DFT results

With PET-OMAD-S (machine-learned potential), we obtain for rhombohedral Cd4BeSTe4 in R3m, No. 160 an energy of formation of -0.36 eV/atom.
Calculations on trigonal Pt2Co3Si4 in P3m1, No. 156 with WC (remark: doubtful: it includes the strain energy of another functional's geometry) yield an energy of formation of -0.32 eV/atom.
Calculations on La2Rh4IrAs3 in P-4m2 with DFT (LDA) (remark: doubtful: it includes the strain energy of another functional's geometry) yield an energy of formation of -0.78 eV/atom.
With hybrid DFT (HSE06), we obtain for W4Ru5Ag in C2/m (remark: doubtful: it includes the strain energy of another functional's geometry) an energy of formation of 0.17 eV/atom.
Calculations on Pb5SSe4 in Immm with SevenNet-0 (machine-learned potential) yield an energy of formation of -0.57 eV/atom.
Calculations on triclinic Zn4Sn4PNAs6 in P1, No. 1 with BEEF-vdW (remark: doubtful: it includes the strain energy of another functional's geometry) yield an energy of formation of -0.08 eV/atom.
Calculations on monoclinic Nb16AgAu in C2/m, No. 12 with hybrid DFT (HSE06) (remark: doubtful: it includes the strain energy of another functional's geometry) yield an energy of formation of 0.00 eV/atom.
When Bi2Se3 (R-3m) is measured, the formation enthalpy is -33.45 kcal/mol (298 K, thermochemical measurement). Calculations on rhombohedral bismuth(III) selenide in R-3m, No. 166 with DFT (r2SCAN) yield an energy of formation of 0.09 eV/atom.
Calculations on cubic Cr3Sn in Pm-3n, No. 223 with r2SCAN+rVV10 yield an energy of formation of 0.46 eV/atom.
Calculations on GaBi4Se7 in P-3m1 with hybrid DFT (HSE06) (remark: doubtful: it includes the strain energy of another functional's geometry) yield an energy of formation of -0.35 eV/atom.
Calculations on orthorhombic Ba4BiI5 in Immm, No. 71 with WC (remark: doubtful: it includes the strain energy of another functional's geometry) yield an energy of formation of -1.91 eV/atom.
Calculations on cubic Zn4C in Pm-3m, No. 221 with DFT-PBEsol yield an energy of formation of 0.62 eV/atom.
With PET-OMat-S (machine-learned potential), we obtain for Fe6PdPt3Ni4 in P1 an energy of formation of -0.11 eV/atom.
With hybrid DFT (HSE06), we obtain for Ge4Sn2SeTe5 in P3m1 (remark: doubtful: it includes the strain energy of another functional's geometry) an energy of formation of -0.13 eV/atom.
Calculations on Sc4PdPt3 in R-3m with DFT-PBEsol yield an energy of formation of -1.14 eV/atom.
With MACE-MPA-0 (machine-learned potential), we obtain for tetragonal Nb4CO2N in P4/mmm, No. 123 (remark: doubtful: it relaxed to a cell whose proportions differ from the given one's by over 8%) an energy of formation of -1.17 eV/atom.
With DFT-PBEsol, we obtain for orthorhombic Sr4Al5Sn in Amm2, No. 38 an energy of formation of -0.27 eV/atom.
Calculations on hexagonal Sc3Co2Al4 in P-6, No. 174 (spin-polarized, FM) with MS0 yield an energy of formation of -0.54 eV/atom.
Calculations on trigonal ordered Ga0.5Al0.5Sb0.25As0.75 in P3m1, No. 156 with DFT-PBEsol yield an energy of formation of -0.26 eV/atom.
Calculations on Sc4Bi2PSe in P4/mmm with r2SCAN+rVV10 (remark: doubtful: it includes the strain energy of another functional's geometry) yield an energy of formation of -1.21 eV/atom.
Calculations on orthorhombic Hf4Zr2FeAs2 in Amm2, No. 38 with hybrid DFT (HSE06) (remark: doubtful: it includes the strain energy of another functional's geometry) yield an energy of formation of -0.54 eV/atom.
With r2SCAN+D3(BJ), we obtain for trigonal ZrMoS2Te2 in P3m1, No. 156 an energy of formation of -0.89 eV/atom.
With DFT-PBEsol, we obtain for rhombohedral Co2CrGaO6 in R3, No. 146 an energy of formation of -1.55 eV/atom.
Calculations on monoclinic tantalum diselenide in P21/c, No. 14 with rSCAN (remark: doubtful: it includes the strain energy of another functional's geometry) yield an energy of formation of -0.75 eV/atom.
Calculations on tetragonal Ca3BiClBr2 in P4/mmm, No. 123 with DFT (r2SCAN) yield an energy of formation of -1.98 eV/atom.
Calculations on trigonal In5AlP4Sb2 in P3m1, No. 156 with DFT (LDA) (remark: doubtful: it includes the strain energy of another functional's geometry) yield an energy of formation of -0.16 eV/atom.
With MACE-MPA-0 (machine-learned potential), we obtain for Au2ZnSnS4 in P-42c an energy of formation of -0.24 eV/atom.
With TPSS, we obtain for rhombohedral LaCsSeTe in R3m, No. 160 an energy of formation of -1.70 eV/atom.
With DFT (r2SCAN), we obtain for IrBiO4 in C2/c an energy of formation of -1.04 eV/atom.
Calculations on BaSrTiS4 in I4mm with DFT-PBEsol yield an energy of formation of -1.82 eV/atom.
Calculations on Y8C2BiP3 in Amm2 with hybrid DFT (HSE06) (remark: doubtful: it includes the strain energy of another functional's geometry) yield an energy of formation of -0.89 eV/atom.
Calculations on tetragonal Tl2TeCl4Br2 in I4/mmm, No. 139 with DFT (r2SCAN) yield an energy of formation of -0.91 eV/atom.